Calculated properties

Compound	Symmetry	Theory	300 K electron mobility averaged over x, y and z [cm²/(V s)]	in-plane (basal) electron mobility at 300 K [cm²/(V s)]	c-axis electron mobility at 300 K [cm²/(V s)]	Directionally averaged hole mobility at 300 K [cm²/(V s)]	in-plane (ab) hole mobility at 300 K [cm²/(V s)]	c-axis μ_p at 300 K [cm²/(V s)]
KMgP	P4/nmm, no. 129	PBEsol on HSE06 bands + spin-orbit coupling	221.6	240.6	183.8	11.85	17.09	1.388